Calculated properties

DFT (LDA) run on tetragonal niobium chromium nitride (NbCrN₂) (No. 123) finished: magnetic moment = 0.6 μB per atom
DFT (LDA) run on monoclinic PtVSe₂Te₂ (No. 10) finished: magnetic moment = 0.2 μB per atom
DFT-PBE run on orthorhombic Mn-Fe-Co compound MnFe₂Co (No. 44) finished: magnetic moment = 2.0 μB per atom
DFT (LDA) run on Fe3CoNi8 (P2/m), +1.5% biaxial strain in the (010) plane finished: magnetic moment = 1.2 μB per atom
DFT (LDA) run on orthorhombic Rh-Co compound RhCo₁₁ (No. 25), P = 10 GPa finished: magnetic moment = 1.4 μB per atom
DFT-PBEsol run on MnFePt2 (P4/mmm), on the lattice of MnFeNi2 finished: magnetic moment = 0.6 μB per atom
PBE+U run on CaMn2As2O8 (R-3) finished: magnetic moment = 0.0 μB per atom
PBEsol0 run on trirutile cobalt(II) tantalate, ↑↓↑↓ spin stacking of (001) planes finished: magnetic moment = 0.0 μB per atom